Simulation summary

## gas-phase dissociation ZnEt(NEtMe)⁻ → Zn(NEtMe) + C2H5⁻
ωB97M-V//ωB97X-D3(BJ) results
remark: not checked against measurements; the ion is at best metastable
dissociation energy D_0: 2.90 eV

## the gas-phase dissociation Ge(SMe)4⁻ → Ge(SMe)3⁻ + SMe
ωB97M-V//ωB97X-D3(BJ) results
remark: not checked against measurements
dissociation energy D_0: 1.00 eV

## gas-phase dissociation MoO2(OEt)⁺ → MoO2⁺ + OEt
ωB97M-V//ωB97X-D3(BJ) results
remark: not checked against measurements; a structure keeps a stray imaginary mode
dissociation energy D_0: 4.42 eV

## gas-phase dissociation OCH2CF3⁺ (rearranged) → CF3 + HCHO⁺, parent molecule: 2,2,2-trifluoroethoxyl radical
ωB97M-V//ωB97X-D3(BJ) results
remark: not checked against measurements
dissociation energy D_0: 3.86 eV

## gas-phase reaction ZrHF2⁻ → ZrF2 + H⁻
ωB97M-V//ωB97X-D3(BJ) results
remark: not checked against measurements; a ground state's spin is unsure
dissociation energy D_0: 3.32 eV

## dissociation of Se(OH)2⁺ into Se(OH)⁺ and OH in the gas phase
ωB97M-V//ωB97X-D3(BJ) results
remark: not checked against measurements
dissociation energy D_0: 3.22 eV

## gas-phase dissociation SiCl3(OSiMe3)⁻ → SiCl2(OSiMe3)⁻ + Cl
ωB97M-V//ωB97X-D3(BJ) results
remark: not checked against measurements
dissociation energy D_0: 2.57 eV

## gas-phase dissociation Zn(dmae)2⁺ (rearranged) → Zn(dmae) + dmae⁺ (rearranged), dmae: 2-dimethylaminoethoxo
ωB97M-V//ωB97X-D3(BJ) results
remark: not checked against measurements
dissociation energy D_0: 1.70 eV

## anion dissociation (WCl(OH)⁻ → W(OH)⁻ + Cl, gas phase)
ωB97M-V//ωB97X-D3(BJ) results
remark: not checked against measurements
dissociation energy D_0: 5.22 eV

## the gas-phase dissociation AsOBr⁻ → AsBr⁻ + O
ωB97M-V//ωB97X-D3(BJ) results
remark: not checked against measurements
dissociation energy D_0: 5.48 eV

## gas-phase dissociation Ti(NEtMe)2⁻ → Ti(NEtMe) + NEtMe⁻
ωB97M-V//ωB97X-D3(BJ) results
remark: not checked against measurements; spin-contaminated; a ground state's spin is unsure
dissociation energy D_0: 3.29 eV

## gas-phase dissociation InEt2Cl⁻ → InEt2 + Cl⁻
ωB97M-V//ωB97X-D3(BJ) results
remark: not checked against measurements
dissociation energy D_0: 1.66 eV

## the gas-phase dissociation GaMe2(AsH3)⁺ → GaMe2 + AsH3⁺
ωB97M-V//ωB97X-D3(BJ) results
remark: not checked against measurements
dissociation energy D_0: 4.63 eV

## gas-phase dissociation tfac⁺ (rearranged) → CH3C(O)CHCO + CF3⁺, parent molecule: the neutral radical of the trifluoroacetylacetonato ligand
ωB97M-V//ωB97X-D3(BJ) results
remark: not checked against measurements
dissociation energy D_0: 1.30 eV

## the gas-phase dissociation CoCp(CO)(NH3)⁺ → CoCp(NH3)⁺ + CO
ωB97M-V//ωB97X-D3(BJ) results
remark: not checked against measurements
dissociation energy D_0: 0.97 eV

## gas-phase reaction CCl2Br⁻ → CClBr + Cl⁻
ωB97M-V//ωB97X-D3(BJ) results
remark: not checked against measurements
dissociation energy D_0: 1.43 eV